Simulation summary

With r²SCAN, we obtain for Hg₂GeSiP₄ (I-4) an electron Fröhlich coupling constant of 0.144, an electron-polaron binding energy Eb of 3.5 meV, an electron polaron effective mass of 0.091 m₀, a valence-band Fröhlich constant of 0.242, a stabilisation energy of the hole polaron of 6.0 meV and a ⟨ħω_LO⟩ of 25 meV.
Calculations on Y₂Cu₂O₂TeSe (P4mm) with r²SCAN yield a high-frequency relative permittivity of 7.51, a vibrational part of the static dielectric constant of 11.3, a refractive index (RI) of 2.74, a birefringence magnitude of 0.213, a below-bandgap Fresnel reflectance of 0.216 and a high-frequency polarizability α∞ of 22.8 Å³ per formula unit.
With r²SCAN+rVV10 and r²SCAN, we obtain for TlErSe₂ (R-3m) an electron Fröhlich coupling constant of 2.26, an electron-polaron binding energy Eb of 46 meV, an electron polaron effective mass of 1.4 m₀, a valence-band Fröhlich constant of 1.23, a stabilisation energy of the hole polaron of 25 meV and an effective mass of the hole polaron of 0.33 m₀.
With HSE06, we obtain for Gd₃NCl₆ (P-1) a high-frequency relative permittivity of 3.59, a refractive index (RI) of 1.90, a birefringence magnitude of 0.053, a below-bandgap Fresnel reflectance of 0.096 and a high-frequency polarizability α∞ of 26.9 Å³ per formula unit.
With r²SCAN, we obtain for MgSnO3 (R3c) (remark: without LO-TO splitting) a highest Γ-point phonon frequency of 699 cm-1.
With r²SCAN, we obtain for beta-WB a root-mean-square displacement of W along one axis at 0 K of 0.025 angstrom and a root-mean-square displacement of B along one axis at 0 K of 0.054 angstrom.
Calculations on the XPS O 1s signal of G-type La₂Si₂O₇ (reference: IrO2, in space group 136) with r²SCAN yield a core-electron binding energy (CEBE) measured from the VB top of 528.31 eV, a binding energy shift ΔEB of -1.69 eV, an initial-state shift of -4.05 eV and a core-level shift due to final-state effects of 2.36 eV.
Calculations on SmBr₃ (Cmcm) (temperature: 600 K) with r²SCAN+rVV10 yield a κL along a in a single 100 nm grain of 1.4 W m-1 K-1, an intragranular κ_lat along the b axis (grain size 100 nm) of 0.27 W m-1 K-1 and a single-grain lattice thermal conductivity κl (c axis, 100 nm grain) of 1.1 W m-1 K-1.